Task: estimate the DFT-r2SCAN result for LiOsMoO$_{6}$ in R3, no. 146.
Answer: calculated energy gap 0.0 eV

Task: estimate the DFT-HSE06 result for TlPF6 in R-3m.
Answer: calculated energy gap 7.2 eV